bond scission of adsorbed C2H2 that gives CHC* and H* on rhodium (211)
functional: RPBE//rev-vdW-DF2
remark: not checked against measurements
reaction energy for separately adsorbed reactants and products: -0.44 eV

the reaction CH2CH* + O* → C2H2* + OH* on Mo(110)
functional: optB88-vdW//rev-vdW-DF2
remark: not checked against measurements
reaction energy for separately adsorbed reactants and products: 0.01 eV